Computed values

| Formula | Space group | System | Functional | Remark | Result | experimental value |
|---|---|---|---|---|---|---|
| ZrSnS$_{2}$Se$_{2}$ | - | sheet, biaxially strained in plane by +3% | PBE | - | strain energy 11.55 meV/atom; average in-plane stress (tensile positive) 1.429 N/m | - |
| Sc$_{2}$RuFeO$_{6}$ | No. 146 | - | PBE | - | electronic density of states near the Fermi level (within about 0.2 eV) 0.587 states/eV per atom; maximum site-projected spin moment 3.647 μ_B | - |
| cubic barium zirconate | No. 221 | - | PBE0@PBE | - | calculated direct band gap 5.994 eV | smallest direct gap = 5.3 eV (cubic perovskite, Gamma-Gamma) |
| ordered W$_{0.5}$Mo$_{0.5}$Se$_{1.75}$Te$_{0.25}$ | No. 156 | - | GFN1-xTB (tight binding) | - | atomic volume 19.3 Å^3/atom | - |
| Ca$_{2}$InN | No. 63 | - | PBEsol | - | electronic density of states near the Fermi level (within about 0.2 eV) 0.305 states/eV per atom | - |
| ordered Sc$_{0.75}$In$_{0.25}$N | No. 65 | - | PBEsol0 | doubtful: it includes the strain energy of another functional's geometry | configurational energy relative to the ordered C2/m structure containing 42% unlike pairs 2.724 meV/atom | - |
| tungsten triselenide | No. 113 | ε$_{biax}$ = -0.8% in the (001) plane | GFN1-xTB (tight binding) | doubtful: it relaxed to a cell whose proportions differ from the given one's by over 8% | atomic volume 32.7 Å^3/atom | - |
| Ti$_{2}$V$_{3}$Ga$_{3}$ | No. 193 | - | PBE | - | net spin moment 0.11 μB per atom | - |
| BaCdPF | P4/nmm | - | HSE06@PBE | - | calculated bandgap energy 1.87 eV | - |
| GeSi$_{2}$O$_{6}$ | No. 5 | ε$_{biax}$ = -0.75% in the (100) plane | PBE | - | lattice constant a 8.840 Å; b-axis length 4.962 Å; cell parameter along the c axis 5.544 Å; density ρ 3.070 g/cm³; nearest-neighbor distance averaged over all atoms 1.655 Å; minimum first-shell distance around Si 1.638 Å | - |
| AlB$_{3}$N$_{3}$P | No. 8 | ε$_{biax}$ = +2% in the (001) plane | PBEsol | - | strain energy 8.664 meV/atom; mean in-plane stress (negative in compression) 7.018 GPa | - |
| HfSSe | No. 11 | -1.6% uniaxial deformation along [001] | SevenNet-l3i5+D3(BJ) (machine-learned potential) | - | lowest zone-center optical phonon frequency (negative if imaginary) 61.39 cm⁻¹ | - |
| MgLaYO$_{4}$ | No. 107 | - | PBE | - | reciprocal of the direction-averaged inverse hole effective mass 1.677 m₀ | - |
| LiMgH$_{2}$ | No. 123 | - | WC | - | electronic density of states near the Fermi level (within about 0.2 eV) 0.210 states/eV per atom; mean Fermi velocity ⟨v$_{F}$⟩ 6.520 10⁵ m/s | - |
| ZrWN$_{2}$ | No. 187 | under 7.5 GPa | PBEsol | - | lattice constant a 2.932 Å; cell parameter along the c axis 5.674 Å; density ρ 11.91 g/cm³; nearest-neighbor distance averaged over all atoms 2.164 Å | - |
| CaZnSeTe | No. 160 | - | PBE | doubtful: it includes the strain energy of another functional's geometry | enthalpy of formation -0.96 eV per atom | - |
| Zr$_{3}$Mn$_{8}$Si | No. 156 | -2.4% uniaxial deformation along [0001] | PBEsol | - | lattice constant a 4.816 Å; cell parameter along the c axis 7.740 Å; density ρ 7.916 g/cm³; nearest-neighbor distance averaged over all atoms 2.473 Å; minimum first-shell distance around Zr 2.693 Å; longest Zr–neighbour distance in the first coordination sphere 2.985 Å | - |
| NbW$_{3}$ | No. 10 | - | SevenNet-0 (machine-learned potential) | - | enthalpy of formation -0.14 eV per atom | - |
| Y$_{2}$CdS$_{4}$ thiospinel | - | - | PBEsol | doubtful | ε$_{s}$ 14.3 | - |
| ordered Cd$_{0.25}$Zn$_{0.75}$Se$_{0.125}$S$_{0.625}$Te$_{0.25}$ | No. 35 | - | Stillinger-Weber (force field) | - | atomic volume 23.6 Å^3/atom | - |
| ordered Ga$_{0.5}$Al$_{0.5}$As$_{0.5}$Sb$_{0.5}$ | No. 160 | - | PET-OMAD-S (machine-learned potential) | - | atomic volume 25.9 Å^3/atom | - |
| 2H-WSSe | P63mc | - | PBE+D3(BJ) | - | atomic volume 18.6 Å^3/atom | - |
| Pb2HfTiO6 | P4mm | -1.5% biaxial strain in the (100) plane | r2SCAN | - | reciprocal of the direction-averaged inverse hole effective mass 0.543 m₀; strain energy 4.547 meV/atom; mean in-plane stress (negative in compression) -3.686 GPa | - |
| SrZrO3 | Pnma | -3% uniaxial strain along [010] | LDA | - | calculated bandgap energy 3.65 eV | - |